Task: estimate the r2SCAN result for LBO (LiB3O5) in Pna21.
Answer: B–O nearest-neighbor distance 1.35 Å and Li–O nearest-neighbor distance 1.99 Å

Q: What does r2SCAN give for K3AgO2 in Pnnm, No. 58?
A: The Ag–O nearest-neighbor distance is 2.02 Å and the K–O nearest-neighbor distance is 2.58 Å.

Task: estimate the r2SCAN result for CaPdAl in Pnma, No. 62.
Answer: Pd–Al nearest-neighbor distance 2.57 Å and Ca–Pd nearest-neighbor distance 2.98 Å

Q: What does r2SCAN+rVV10 give for Ca6CeTe8 in Fm-3m, No. 225?
A: The Ce–Te nearest-neighbor distance is 3.10 Å and the Ca–Te nearest-neighbor distance is 3.16 Å.

Q: What does r2SCAN give for HfCuGa in P6_3/mmc, No. 194?
A: The Cu–Ga nearest-neighbor distance is 2.42 Å and the Hf–Cu nearest-neighbor distance is 2.89 Å.

Q: What does r2SCAN give for BaSeO3 in P2_1/m, No. 11?
A: The Se–O nearest-neighbor distance is 1.70 Å and the Ba–O nearest-neighbor distance is 2.78 Å.

Task: estimate the r2SCAN result for Ca2In in Pnma, No. 62.
Answer: Ca–In nearest-neighbor distance 3.22 Å

Q: What does r2SCAN+rVV10 give for Cs4Np3VS8 in R-3m, No. 166?
A: The V–S nearest-neighbor distance is 2.67 Å, the Np–S nearest-neighbor distance is 2.78 Å and the Cs–S nearest-neighbor distance is 3.42 Å.

Q: What does r2SCAN+U give for AcCoIrO6 in P312?
A: The Co–O nearest-neighbor distance is 1.90 Å, the Ir–O nearest-neighbor distance is 1.93 Å and the Ac–O nearest-neighbor distance is 2.51 Å.

Q: What does r2SCAN give for Sc2FeAl3 in R-3m, No. 166?
A: The Fe–Al nearest-neighbor distance is 2.60 Å and the Sc–Al nearest-neighbor distance is 3.02 Å.

Q: What does r2SCAN give for ZrTi2Zn3 in P4/mmm, No. 123?
A: The Ti–Zn nearest-neighbor distance is 2.70 Å and the Zr–Zn nearest-neighbor distance is 2.88 Å.

Task: estimate the r2SCAN+U result for V3Sb(PO4)4 in Pm, No. 6.
Answer: P–O nearest-neighbor distance 1.50 Å, V–O nearest-neighbor distance 1.92 Å and Sb–O nearest-neighbor distance 2.07 Å

Task: estimate the r2SCAN result for Sr2CuAu3Al4 in P-4m2, No. 115.
Answer: Au–Al nearest-neighbor distance 2.55 Å, Cu–Al nearest-neighbor distance 2.55 Å and Sr–Au nearest-neighbor distance 3.39 Å

Task: estimate the r2SCAN+rVV10 result for C11H9CuIN3O in P-1, No. 2.
Answer: O–H nearest-neighbor distance 0.98 Å, C–H nearest-neighbor distance 1.08 Å, C–N nearest-neighbor distance 1.29 Å, nearest-neighbour spacing d(C–C) 1.38 Å, Cu–N nearest-neighbor distance 2.01 Å and H–I nearest-neighbor distance 2.49 Å

Q: What does r2SCAN+U give for TlIn2NpBr6 in R3, No. 146?
A: The Np–Br nearest-neighbor distance is 2.89 Å, the In–Br nearest-neighbor distance is 3.21 Å and the Tl–Br nearest-neighbor distance is 3.27 Å.

Task: estimate the r2SCAN+rVV10 result for CsH3PO3F in P2_1/c, No. 14.
Answer: H–O nearest-neighbor distance 1.02 Å, H–F nearest-neighbor distance 1.04 Å, H–P nearest-neighbor distance 1.41 Å, P–O nearest-neighbor distance 1.51 Å and Cs–F nearest-neighbor distance 2.98 Å

Q: What does r2SCAN give for Ni2CuZn3 in P4/mmm, No. 123?
A: The Ni–Zn nearest-neighbor distance is 2.48 Å and the Cu–Zn nearest-neighbor distance is 2.57 Å.

Q: What does r2SCAN give for SmZrF7 in P2_1/c, No. 14?
A: The Zr–F nearest-neighbor distance is 2.01 Å and the Sm–F nearest-neighbor distance is 2.24 Å.

Task: estimate the r2SCAN result for Gd3In in Pm-3m, No. 221.
Answer: nearest-neighbour spacing d(Gd–Gd) 3.46 Å and Gd–In nearest-neighbor distance 3.46 Å

Task: estimate the r2SCAN result for Pt4Cu4Au5 in I4/m, No. 87.
Answer: Cu–Au nearest-neighbor distance 2.62 Å and Pt–Cu nearest-neighbor distance 2.73 Å

Q: What does r2SCAN+U give for MgFeAl6Si2O12(BO3)2 in Pmc2_1, No. 26?
A: The B–O nearest-neighbor distance is 1.34 Å, the Si–O nearest-neighbor distance is 1.61 Å, the Al–O nearest-neighbor distance is 1.80 Å, the Mg–O nearest-neighbor distance is 1.94 Å and the Fe–O nearest-neighbor distance is 2.01 Å.

Q: What does r2SCAN give for Ti5Os4Be in P4/mmm?
A: The Ti–Be nearest-neighbor distance is 2.59 Å and the Ti–Os nearest-neighbor distance is 2.64 Å.

Task: estimate the r2SCAN+rVV10 result for cubic Cs2AgSbBr6.
Answer: Ag–Br nearest-neighbor distance 2.78 Å, Sb–Br nearest-neighbor distance 2.79 Å and Cs–Br nearest-neighbor distance 3.94 Å

Task: estimate the r2SCAN result for La3Al2Sn4 in C2/m, No. 12.
Answer: Al–Sn nearest-neighbor distance 2.69 Å, La–Al nearest-neighbor distance 3.22 Å and La–Sn nearest-neighbor distance 3.26 Å